First-principles data

crystal, symmetry, method, remark, density [g/cm³]
Ba6AuN, P-31m, r2SCAN+rVV10, elastically unstable, 4.30